First-principles data

oxygen-vacancy–chlorine complex near the amorphous SiO$_{2}$/amorphous InGaZnO$_{4}$ interface (model no. 2), 0.5 Å into the amorphous InGaZnO4 from interface 2 / HISS (remark: one site in one model; includes a wider rearrangement of the stack; not checked against measurements) / chlorine binding energy (positive when bound, relative to the free atom) for a charge-conserving reaction at q = +1: 5.10 eV